DFT results

| Formula | Symmetry | Case | Theory | Remark | Result |
|---|---|---|---|---|---|
| monoclinic zirconium(IV) oxide | P2₁/c | H–Si complex (Hᵢ–Si_Zr), lowest-energy configuration for each charge state | DD-r2SCAN | not checked against measurements | lowest principal value of the defect elastic dipole, q = -1, Fermi energy at the valence-band maximum (expansion positive) 5.9 eV; intermediate principal value of the force dipole tensor (elastic dipole, positive for dilation of the crystal) in the -1 charge state, EF at the valence band top 11.0 eV; largest elastic dipole eigenvalue at charge -1, Fermi energy at the valence-band maximum (positive if the lattice expands) 14.7 eV |
| B1 magnesium monoxide | - | Os substitutional on Mg (OsMg), lowest-energy configuration for each charge state | r2SCAN meta-GGA | the supercell may bias an open shell's anisotropy; not checked against measurements | lowest principal value of the defect elastic dipole, q = +1, Fermi energy at the valence-band maximum (expansion positive) 2.3 eV; intermediate principal value of the force dipole tensor (elastic dipole, positive for dilation of the crystal) in the +1 charge state, EF at the valence band top 2.3 eV; largest elastic dipole eigenvalue at charge +1, Fermi energy at the valence-band maximum (positive if the lattice expands) 3.9 eV |
| HfZrO4 | Pc | Cr on Hf's site, an ordered alloy, in its lowest form at each charge | DD-r2SCAN | the supercell may bias an open shell's anisotropy; not checked against measurements | lowest principal value of the defect elastic dipole, q = -2, Fermi energy at the valence-band maximum (expansion positive) 0.1 eV; intermediate principal value of the force dipole tensor (elastic dipole, positive for dilation of the crystal) in the -2 charge state, EF at the valence band top 4.1 eV; largest elastic dipole eigenvalue at charge -2, Fermi energy at the valence-band maximum (positive if the lattice expands) 9.9 eV |
| α-quartz silicon(IV) oxide | - | Na interstitial defect (Naᵢ), lowest-energy configuration for each charge state | r2SCAN meta-GGA | not checked against measurements | lowest principal value of the defect elastic dipole, q = +1, Fermi energy at the valence-band maximum (expansion positive) 0.8 eV; intermediate principal value of the force dipole tensor (elastic dipole, positive for dilation of the crystal) in the +1 charge state, EF at the valence band top 1.0 eV; largest elastic dipole eigenvalue at charge +1, Fermi energy at the valence-band maximum (positive if the lattice expands) 8.1 eV |
| wurtzite gallium mononitride | P6₃mc | Ru interstitial defect (Ruᵢ), in the lowest-energy configuration along its migration path | GGA-PBEsol | not checked against measurements | lowest principal value of the defect elastic dipole, q = +2, Fermi energy at the valence-band maximum (expansion positive) 7.2 eV; intermediate principal value of the force dipole tensor (elastic dipole, positive for dilation of the crystal) in the +2 charge state, EF at the valence band top 21.0 eV; largest elastic dipole eigenvalue at charge +2, Fermi energy at the valence-band maximum (positive if the lattice expands) 21.0 eV |
| 4H-carborundum | - | Ni substitutional on Si (NiSi), lowest-energy configuration for each charge state | DD-r2SCAN | not checked against measurements | lowest principal value of the defect elastic dipole, q = -1, Fermi energy at the valence-band maximum (expansion positive) 3.0 eV; intermediate principal value of the force dipole tensor (elastic dipole, positive for dilation of the crystal) in the -1 charge state, EF at the valence band top 3.0 eV; largest elastic dipole eigenvalue at charge -1, Fermi energy at the valence-band maximum (positive if the lattice expands) 7.5 eV |
| zinc-blende SiGe | - | Ag substitutional on Si (AgSi), ordered alloy, lowest-energy configuration for each charge state | HSE06 hybrid DFT | the spin is unsure; not checked against measurements | lowest principal value of the defect elastic dipole, q = -1, Fermi energy at the valence-band maximum (expansion positive) 0.8 eV; intermediate principal value of the force dipole tensor (elastic dipole, positive for dilation of the crystal) in the -1 charge state, EF at the valence band top 1.8 eV; largest elastic dipole eigenvalue at charge -1, Fermi energy at the valence-band maximum (positive if the lattice expands) 9.2 eV |
| baddeleyite-type hafnium(IV) oxide | - | N–Al complex (NO–AlHf), lowest-energy configuration for each charge state | DD-r2SCAN | the pair may not be bound; not checked against measurements | lowest principal value of the defect elastic dipole, q = -2, Fermi energy at the valence-band maximum (expansion positive) -13.4 eV; intermediate principal value of the force dipole tensor (elastic dipole, positive for dilation of the crystal) in the -2 charge state, EF at the valence band top 0.6 eV; largest elastic dipole eigenvalue at charge -2, Fermi energy at the valence-band maximum (positive if the lattice expands) 6.6 eV |
| wurtzite AlN | P63mc | interstitial Si, in the lowest form on its migration path | r2SCAN meta-GGA | depends on the cell's size; a rival form or path lies close; not checked against measurements | lowest principal value of the defect elastic dipole, q = +4, Fermi energy at the valence-band maximum (expansion positive) -2.9 eV; intermediate principal value of the force dipole tensor (elastic dipole, positive for dilation of the crystal) in the +4 charge state, EF at the valence band top -0.8 eV; largest elastic dipole eigenvalue at charge +4, Fermi energy at the valence-band maximum (positive if the lattice expands) 30.6 eV |
| hcp cobalt metal | - | substitutional Re (ReCo) | GGA-PBEsol | the same calculation in RPBE missed its lab check | P_min, lowest principal value of the elastic dipole tensor Pij (P > 0 for expansion) 1.9 eV; P2, elastic dipole tensor eigenvalue with P1 ≤ P2 ≤ P3 (positive for expansion) 4.2 eV; elastic dipole tensor, max. principal value (> 0 for expansion) 4.2 eV |
| sapphire (aluminum(III) oxide) | - | W interstitial defect (Wᵢ), lowest-energy configuration for each charge state | r2SCAN meta-GGA | the same atoms are lower as another defect; a doubtful state; not checked against measurements | lowest principal value of the defect elastic dipole, q = +4, Fermi energy at the valence-band maximum (expansion positive) 27.7 eV; intermediate principal value of the force dipole tensor (elastic dipole, positive for dilation of the crystal) in the +4 charge state, EF at the valence band top 27.7 eV; largest elastic dipole eigenvalue at charge +4, Fermi energy at the valence-band maximum (positive if the lattice expands) 66.8 eV |
| diamond cubic Si | Fd-3m | B on Si's site next to interstitial Ni, in its lowest form at each charge | HSEsol | - | lowest principal value of the defect elastic dipole, q = -1, Fermi energy at the valence-band maximum (expansion positive) -9.7 eV; intermediate principal value of the force dipole tensor (elastic dipole, positive for dilation of the crystal) in the -1 charge state, EF at the valence band top -9.7 eV; largest elastic dipole eigenvalue at charge -1, Fermi energy at the valence-band maximum (positive if the lattice expands) -9.1 eV |
| CaF₂ (calcium difluoride) | Fm3̄m | H–vacancy complex (Hᵢ–Va_Ca), lowest-energy configuration for each charge state | HSE06 hybrid DFT | not checked against measurements | lowest principal value of the defect elastic dipole, q = -1, Fermi energy at the valence-band maximum (expansion positive) 3.6 eV; intermediate principal value of the force dipole tensor (elastic dipole, positive for dilation of the crystal) in the -1 charge state, EF at the valence band top 6.3 eV; largest elastic dipole eigenvalue at charge -1, Fermi energy at the valence-band maximum (positive if the lattice expands) 6.7 eV |
| CuAu-type InGaAs₂ | - | Ga-on-As antisite defect (GaAs), ordered alloy, lowest-energy configuration for each charge state | HSE06 hybrid DFT | not checked against measurements | lowest principal elastic dipole moment at charge 0 (positive sign: defect expands the lattice) -9.8 eV; intermediate eigenvalue of the elastic dipole tensor in charge state 0 (positive for lattice expansion) 5.5 eV; highest principal component of the elastic dipole tensor, P_max (charge state 0, positive for expansion of the host) 6.8 eV |
| MnP-type nickel monosilicide | - | vacancy–Ge complex (VSi–GeSi), in the lowest-energy configuration along its migration path | GGA-PBEsol | a rival form or path lies close; not checked against measurements | P_min, lowest principal value of the elastic dipole tensor Pij (P > 0 for expansion) -6.2 eV; P2, elastic dipole tensor eigenvalue with P1 ≤ P2 ≤ P3 (positive for expansion) -4.4 eV; elastic dipole tensor, max. principal value (> 0 for expansion) 1.0 eV |
| C | Fd-3m | Rh on C's site, in its lowest form at each charge | DD-r2SCAN | the spin is unsure | lowest principal value of the defect elastic dipole, q = -1, Fermi energy at the valence-band maximum (expansion positive) 25.7 eV; intermediate principal value of the force dipole tensor (elastic dipole, positive for dilation of the crystal) in the -1 charge state, EF at the valence band top 26.6 eV; largest elastic dipole eigenvalue at charge -1, Fermi energy at the valence-band maximum (positive if the lattice expands) 60.6 eV |
| rutile germanium(IV) oxide | P4₂/mnm | C interstitial defect (Cᵢ), in the lowest-energy configuration along its migration path | GGA-PBEsol | not checked against measurements | lowest principal value of the defect elastic dipole, q = +4, Fermi energy at the valence-band maximum (expansion positive) 10.5 eV; intermediate principal value of the force dipole tensor (elastic dipole, positive for dilation of the crystal) in the +4 charge state, EF at the valence band top 15.8 eV; largest elastic dipole eigenvalue at charge +4, Fermi energy at the valence-band maximum (positive if the lattice expands) 33.4 eV |
| zinc-blende indium monophosphide | F4̄3m | Ru interstitial defect (Ruᵢ), in the lowest-energy configuration along its migration path | DD-r2SCAN | a rival form or path lies close; the same calculation in r2SCAN missed its lab check | lowest principal elastic dipole moment at charge 0 (positive sign: defect expands the lattice) 3.0 eV; intermediate eigenvalue of the elastic dipole tensor in charge state 0 (positive for lattice expansion) 3.0 eV; highest principal component of the elastic dipole tensor, P_max (charge state 0, positive for expansion of the host) 9.9 eV |
| bixbyite scandium sesquioxide | - | F substitutional on O (FO), lowest-energy configuration for each charge state | r2SCAN meta-GGA | not checked against measurements | lowest principal value of the defect elastic dipole, q = +1, Fermi energy at the valence-band maximum (expansion positive) 0.5 eV; intermediate principal value of the force dipole tensor (elastic dipole, positive for dilation of the crystal) in the +1 charge state, EF at the valence band top 1.7 eV; largest elastic dipole eigenvalue at charge +1, Fermi energy at the valence-band maximum (positive if the lattice expands) 1.9 eV |
| beta-trisilicon tetranitride | - | Hg substitutional on Si (HgSi), lowest-energy configuration for each charge state | HSE06 hybrid DFT | the supercell may bias an open shell's anisotropy; not checked against measurements | lowest principal elastic dipole moment at charge 0 (positive sign: defect expands the lattice) 17.1 eV; intermediate eigenvalue of the elastic dipole tensor in charge state 0 (positive for lattice expansion) 27.9 eV; highest principal component of the elastic dipole tensor, P_max (charge state 0, positive for expansion of the host) 31.5 eV |
| rhombohedral lanthanum aluminium oxide | - | H–H complex (Hᵢ–Hᵢ), lowest-energy configuration for each charge state | r2SCAN meta-GGA | rough, as the host's stress is far from linear; not checked against measurements | lowest principal value of the defect elastic dipole, q = +2, Fermi energy at the valence-band maximum (expansion positive) 3.5 eV; intermediate principal value of the force dipole tensor (elastic dipole, positive for dilation of the crystal) in the +2 charge state, EF at the valence band top 7.2 eV; largest elastic dipole eigenvalue at charge +2, Fermi energy at the valence-band maximum (positive if the lattice expands) 19.9 eV |
| InGaZnO₄ (indium gallium zinc oxide) | P2/m | Ag interstitial defect (Agᵢ), ordered-cation model, at the energy minimum of the migration pathway | GGA-PBEsol | a rival form or path lies close; not checked against measurements | lowest principal value of the defect elastic dipole, q = +1, Fermi energy at the valence-band maximum (expansion positive) 17.1 eV; intermediate principal value of the force dipole tensor (elastic dipole, positive for dilation of the crystal) in the +1 charge state, EF at the valence band top 17.8 eV; largest elastic dipole eigenvalue at charge +1, Fermi energy at the valence-band maximum (positive if the lattice expands) 30.4 eV |
| β-gallium sesquioxide | - | H–Mg complex (Hᵢ–Mg_Ga), lowest-energy configuration for each charge state | r2SCAN meta-GGA | not checked against measurements | lowest principal elastic dipole moment at charge 0 (positive sign: defect expands the lattice) 1.1 eV; intermediate eigenvalue of the elastic dipole tensor in charge state 0 (positive for lattice expansion) 5.1 eV; highest principal component of the elastic dipole tensor, P_max (charge state 0, positive for expansion of the host) 7.6 eV |
| c-boron nitride | - | vacancy–C complex (VB–CN), lowest-energy configuration for each charge state | DD-r2SCAN | not checked against measurements | lowest principal value of the defect elastic dipole, q = -2, Fermi energy at the valence-band maximum (expansion positive) -5.2 eV; intermediate principal value of the force dipole tensor (elastic dipole, positive for dilation of the crystal) in the -2 charge state, EF at the valence band top 15.5 eV; largest elastic dipole eigenvalue at charge -2, Fermi energy at the valence-band maximum (positive if the lattice expands) 15.5 eV |